Calculated properties

orthorhombic GeSb$_{2}$Te$_{4}$ (space group No. 55), valence-band holes by r2SCAN with spin–orbit coupling (remark: The undoped crystal's own electrons and holes change the coefficient by 10 μV/K or more up to 10¹⁸ per cm³ at 300 K, up to 10²⁰ at 600 K and up to 10²⁰ at 900 K, and the second set's often at heavier doping and lower temperature too. Those values, of which some even have their sign reversed, hang on the gap, and on giving electrons and holes the same relaxation time. r2SCAN usually makes a gap too narrow. HSE06 gives these bands a gap of 0.38 eV) => Seebeck coefficient at 600 K and a carrier concentration of 1e+18 cm⁻³ -7 μV K⁻¹, Seebeck coefficient at 600 K and a carrier concentration of 1e+19 cm⁻³ 92 μV K⁻¹, Seebeck coefficient at 600 K and a carrier concentration of 1e+20 cm⁻³ 221 μV K⁻¹, Seebeck coefficient at 600 K and a carrier concentration of 1e+21 cm⁻³ 75 μV K⁻¹
Mg2AsPO7 (space group Cm), holes by HSE06 with spin–orbit coupling => Seebeck coefficient at 600 K and a carrier concentration of 1e+18 cm⁻³ 757 μV K⁻¹, Seebeck coefficient at 600 K and a carrier concentration of 1e+19 cm⁻³ 558 μV K⁻¹, Seebeck coefficient at 600 K and a carrier concentration of 1e+20 cm⁻³ 361 μV K⁻¹, Seebeck coefficient at 600 K and a carrier concentration of 1e+21 cm⁻³ 170 μV K⁻¹
rhombohedral Nb$_{3}$LaSr$_{3}$O$_{12}$ (space group No. 146) by r2SCAN (remark: signs depend on the cell's orientation) => d11 coefficient for second-harmonic generation 1.67 pm/V, d33 coefficient for second-harmonic generation -1.65 pm/V, d31 coefficient for second-harmonic generation -0.97 pm/V, d22 coefficient for second-harmonic generation 0.39 pm/V
O3-VNaS$_{2}$ (space group No. 166) by r2SCAN => rms atomic displacement of sodium per Cartesian direction at 0 K 0.068 Å, rms atomic displacement of vanadium per Cartesian direction at 0 K 0.047 Å, rms atomic displacement of sulfur per Cartesian direction at 0 K 0.051 Å
tetragonal FeON (space group No. 139) by r2SCAN and PBEsol+U => max. polar LO freq. 563 cm^-1
ZnSeO3 (space group Pnma), at 300 K by r2SCAN => lattice thermal conductivity κ$_{L}$ in the a direction 2.0 W/(m K), lattice thermal conductivity κ$_{l}$ in the b direction 2.2 W/(m K), LTC along the c-axis 1.8 W/(m K)
tetragonal Zn$_{4}$Y$_{8}$Ba$_{5}$O$_{21}$ (space group No. 87) by r2SCAN => mean phonon frequency ⟨ω⟩ for Ba atoms 102 cm^-1, mean phonon frequency ⟨ω⟩ for Y atoms 198 cm^-1, mean phonon frequency ⟨ω⟩ for Zn atoms 193 cm^-1, mean phonon frequency ⟨ω⟩ for O atoms 366 cm^-1
cubic Cr$_{4}$GeSe$_{8}$ (space group No. 216) by r2SCAN (remark: without LO-TO splitting) => highest Γ-point phonon frequency 291 cm^-1
monoclinic AlLaSrS$_{4}$ (space group No. 11), valence-band holes by HSE06 with spin–orbit coupling => max. power factor/τ (T = 300 K) 10 ×10¹⁰ W/(m K² s), max. power factor/τ (T = 600 K) 21 ×10¹⁰ W/(m K² s), max. power factor/τ (T = 900 K) 29 ×10¹⁰ W/(m K² s)
KLiZnO2 (space group C2/m), at 300 K by r2SCAN => median mean free path (MFP) of heat-conducting phonons 14 nm, κ-weighted median phonon speed 2.7 km/s, median τ$_{ph}$ (heat carriers) 4.9 ps
rhombohedral BaGe$_{7}$P$_{12}$ (space group No. 148) by r2SCAN with spin–orbit coupling (remark: The undoped crystal's own electrons and holes change the coefficient by 10 μV/K or more up to 10¹⁸ per cm³ at 900 K, and the second set's often at heavier doping and lower temperature too. Those values hang on the gap, and on giving electrons and holes the same relaxation time. r2SCAN usually makes a gap too narrow. HSE06 gives these bands a gap of 1.62 eV) => undoped electrical conductivity over relaxation time along the a axis at 900 K 0.0056 ×10¹⁸ per Ω m s, ratio of c-axis electrical conductivity to relaxation time at 900 K without doping 0.0094 ×10¹⁸ per Ω m s
CaTi2O2(PO4)2 (space group Fdd2) by r2SCAN => phonon frequency ω of the mode with the highest Raman intensity 662 cm^-1, Raman peak area percent (strongest line) 27, Raman efficiency (strongest line) 1600 ×10⁻⁹ per cm per sr, Raman efficiency summed over all modes 6100 ×10⁻⁹ per cm per sr, Tr(ε$_{∞}$)/3 3.84